DFT results

Task: estimate the r2SCAN with semicore states result for a Zn atom (bonded to 4 O at 1.91 to 2.25 Å) in melt-quenched amorphous InGaZnO₄ (quench rate 270 K/ps) (quenched, defect-free, sample ID 7) (remark: such values missed their lab check; a learned potential made the glass).
Answer: quadrupole coupling C_Q of ⁶⁷Zn -29.0 MHz